Compound & Space group & System & lab value & Method & Remark & Workfunction [eV] \\
\hline
Cu & Fm$\bar{3}$m & (111) facet, unreconstructed surface & work function = 4.86 eV (single crystal, (111) face, photoelectric) & GGA-PBEsol & not checked against measurements & 4.9 \\